Computed values

compound; space group; system; functional; result
TeSe5; P1; substitutional Sb on the Se site (site 1 of 5), 10% Sb; PBEsol; "lattice constant a 4.055 Å; lattice constant b 6.619 Å; lattice constant c 6.635 Å; mean distance from the doped site to its 2 nearest neighbours 2.726 Å; change in volume per atom 0.475 %"
Mo3ReS8; Pmm2; -; PBE+D3(BJ); "lattice constant a 3.133 Å; lattice constant b 12.05 Å; lattice constant c 5.452 Å"